DFT results

## CuNiCo₂ (Imm2)
MACE-MPA-0 (machine-learned potential) results
G_Hill: 77.76 GPa
E_Hill: 203.9 GPa
polycrystalline Poisson's ratio ν (Hill average): 0.311
longitudinal sound speed in the polycrystalline material: 5.640 km s⁻¹
S-wave velocity of the polycrystalline material: 2.953 km s⁻¹
Debye temperature from elastic constants: 439.8 K

## Al₂TlCAs (P4mm)
rev-vdW-DF2 results
remark: without LO-TO splitting
top zone-centre optical mode: 583 1/cm